With r2SCAN+rVV10, we obtain for Cl3 O3 Sb2 (R32) an a-axis plasma frequency of 2.09 eV, a b-axis plasma energy ħω_p of 2.09 eV, a plasma frequency ωp along c of 0.82 eV and a largest principal plasma frequency of 2.09 eV.
Calculations on PtIn (Pm-3m) with r2SCAN+rVV10 yield an a-axis plasma frequency of 8.23 eV, a b-axis plasma energy ħω_p of 8.23 eV, a plasma frequency ωp along c of 8.23 eV and a largest principal plasma frequency of 8.23 eV.
With r2SCAN+rVV10, we obtain for Bi3 In1 Te4 (Pm) an a-axis plasma frequency of 1.11 eV, a b-axis plasma energy ħω_p of 1.09 eV, a plasma frequency ωp along c of 0.69 eV and a largest principal plasma frequency of 1.11 eV.
With r2SCAN+rVV10, we obtain for laitakarite (Bi4Se2S) an a-axis plasma frequency of 1.26 eV, a b-axis plasma energy ħω_p of 1.26 eV, a plasma frequency ωp along c of 0.76 eV and a largest principal plasma frequency of 1.26 eV.
Calculations on Hf1 Pt1 Sb1 (F-43m) with r2SCAN+rVV10 yield an a-axis plasma frequency of 4.07 eV, a b-axis plasma energy ħω_p of 4.07 eV, a plasma frequency ωp along c of 4.07 eV and a largest principal plasma frequency of 4.07 eV.
Calculations on Sb1 Te1 (Fm-3m) with r2SCAN+rVV10 yield an a-axis plasma frequency of 10.52 eV, a b-axis plasma energy ħω_p of 10.52 eV, a plasma frequency ωp along c of 10.52 eV and a largest principal plasma frequency of 10.52 eV.
Calculations on Hf1 Te3 (P2_1/m) with r2SCAN+rVV10 yield an a-axis plasma frequency of 5.77 eV, a b-axis plasma energy ħω_p of 2.30 eV, a plasma frequency ωp along c of 1.12 eV and a largest principal plasma frequency of 5.77 eV.
With r2SCAN+rVV10, we obtain for F6 Hg2 O1 Sb1 (Fd-3m) an a-axis plasma frequency of 0.85 eV, a b-axis plasma energy ħω_p of 0.85 eV, a plasma frequency ωp along c of 0.85 eV and a largest principal plasma frequency of 0.85 eV.
With r2SCAN+rVV10, we obtain for Li1 Sb2 (Fm-3m) an a-axis plasma frequency of 10.03 eV, a b-axis plasma energy ħω_p of 10.03 eV, a plasma frequency ωp along c of 10.03 eV and a largest principal plasma frequency of 10.03 eV.
Calculations on Po1 Te1 (Fm-3m) with r2SCAN+rVV10 yield an a-axis plasma frequency of 11.28 eV, a b-axis plasma energy ħω_p of 11.28 eV, a plasma frequency ωp along c of 11.28 eV and a largest principal plasma frequency of 11.28 eV.
With r2SCAN+rVV10, we obtain for Bi2Sb (P-3m1) an a-axis plasma frequency of 10.67 eV, a b-axis plasma energy ħω_p of 10.67 eV, a plasma frequency ωp along c of 10.67 eV and a largest principal plasma frequency of 10.67 eV.
With r2SCAN, we obtain for Ag3 Al3 Zn5 (P3m1) an a-axis plasma frequency of 6.54 eV, a b-axis plasma energy ħω_p of 6.54 eV and a plasma frequency ωp along c of 6.73 eV.
Calculations on As3 Hf2 Rb1 Te6 Zr4 (C2/m) with r2SCAN yield an a-axis plasma frequency of 3.73 eV, a b-axis plasma energy ħω_p of 3.69 eV, a plasma frequency ωp along c of 0.24 eV and an ωp,mid/ωp,min of 12.3.
Calculations on Ag2 Hg1 Zn2 (R-3m) with r2SCAN+rVV10 yield an a-axis plasma frequency of 6.90 eV, a b-axis plasma energy ħω_p of 6.90 eV, a plasma frequency ωp along c of 7.61 eV and a largest principal plasma frequency of 7.61 eV.
Calculations on S2 Ta3 (Aem2) with r2SCAN yield an a-axis plasma frequency of 0.72 eV, a b-axis plasma energy ħω_p of 0.24 eV and a plasma frequency ωp along c of 0.66 eV.
With r2SCAN+rVV10, we obtain for Sb2 Sn1 (P4/mmm) an a-axis plasma frequency of 9.90 eV, a b-axis plasma energy ħω_p of 9.90 eV, a plasma frequency ωp along c of 9.53 eV and a largest principal plasma frequency of 9.90 eV.
Calculations on K1 O4 Sb2 (Fd-3m) with r2SCAN+rVV10 yield an a-axis plasma frequency of 0.50 eV, a b-axis plasma energy ħω_p of 0.50 eV, a plasma frequency ωp along c of 0.50 eV and a largest principal plasma frequency of 0.50 eV.
Calculations on Lu3Se2S2 (C2/m) with r2SCAN+rVV10 yield an a-axis plasma frequency of 2.95 eV, a b-axis plasma energy ħω_p of 4.30 eV, a plasma frequency ωp along c of 3.14 eV and a largest principal plasma frequency of 4.30 eV.
With r2SCAN+rVV10, we obtain for Sc3 Zr2 (Cmcm) an a-axis plasma frequency of 1.89 eV, a b-axis plasma energy ħω_p of 2.25 eV, a plasma frequency ωp along c of 3.23 eV and a largest principal plasma frequency of 3.23 eV.
With r2SCAN, we obtain for Ac2Po3S2 (Cmcm) an a-axis plasma frequency of 7.42 eV, a b-axis plasma energy ħω_p of 0.24 eV and a plasma frequency ωp along c of 7.50 eV.
Calculations on Bi2Sb2Te (R-3m) with r2SCAN+rVV10 yield an a-axis plasma frequency of 8.50 eV, a b-axis plasma energy ħω_p of 8.50 eV, a plasma frequency ωp along c of 9.25 eV and a largest principal plasma frequency of 9.25 eV.
With r2SCAN+rVV10, we obtain for Ba2 Hf1 Nb1 O6 (Fm-3m) an a-axis plasma frequency of 3.38 eV, a b-axis plasma energy ħω_p of 3.38 eV, a plasma frequency ωp along c of 3.38 eV and a largest principal plasma frequency of 3.38 eV.
With r2SCAN+rVV10, we obtain for Au1 Sn2 (P-3m1) an a-axis plasma frequency of 9.40 eV, a b-axis plasma energy ħω_p of 9.40 eV, a plasma frequency ωp along c of 7.53 eV and a largest principal plasma frequency of 9.40 eV.
Calculations on Cd3 In1 (R-3m) with r2SCAN+rVV10 yield an a-axis plasma frequency of 9.06 eV, a b-axis plasma energy ħω_p of 9.06 eV, a plasma frequency ωp along c of 7.32 eV and a largest principal plasma frequency of 9.06 eV.
Calculations on Bi2 K1 Zn2 (I4/mmm) with r2SCAN+rVV10 yield an a-axis plasma frequency of 5.41 eV, a b-axis plasma energy ħω_p of 5.41 eV, a plasma frequency ωp along c of 0.81 eV and a largest principal plasma frequency of 5.41 eV.
Calculations on Se2 Te2 Y3 (Cmmm) with r2SCAN+rVV10 yield an a-axis plasma frequency of 2.96 eV, a b-axis plasma energy ħω_p of 3.42 eV, a plasma frequency ωp along c of 3.56 eV and a largest principal plasma frequency of 3.56 eV.